Calculated properties

1. amorphous InGaZnO4 of low density (5.24 g/cm³), O atom (bonded to 2 In and 1 Ga; 2.01 Å from the defect) at interstitial H (charge +1; as a hydroxyl; nearest metals Ga at 2.4 Å, Zn at 2.4 Å, In at 3.1 Å, Ga at 3.3 Å and Ga at 3.3 Å): r2SCAN (remark: not checked against measurements; a learned potential made the glass; without the cell's charged background, about 0.2 eV higher per unit of positive charge; with the core hole its sign may differ) O 1s binding energy shift without final-state effects, relative to the O average in the defect-free film -0.07 eV, initial-state O 1s core-level binding energy shift relative to the same atom in the defect-free structure 0.30 eV